First-principles data

| formula | space group | method | N(E) within ~0.4 eV of EF [states/eV per atom] |
|---|---|---|---|
| Zn₂CuAu | Pmmn, No. 59 | r²SCAN | 0.257 |